First-principles data

| Compound | Space group | System | Method | Result |
|---|---|---|---|---|
| Zr3Hf5N8 | Cm, #8 | -1% axial strain in the [010] direction | DFT (PBEsol) | largest Zr–ligand distance in the first coordination shell 2.304 Å; strain averaged over the two transverse directions 0.287 % |
| TiZr2HfO8 | Pm, #6 | +3.6% axial strain in the [100] direction | DFT (PBEsol) | largest Zr–ligand distance in the first coordination shell 2.111 Å; strain averaged over the two transverse directions -1.585 % |
| Zr3HfO8 | Amm2, #38 | - | DFT (PBEsol) | largest Zr–ligand distance in the first coordination shell 2.078 Å |
| strontium zirconate (SrZrO3) | Imma, #74 | biaxially strained by -2.4% in the (001) plane | DFT (PBE) | largest Zr–ligand distance in the first coordination shell 2.096 Å; ε⊥ (normal to the (001) plane) 1.534 % |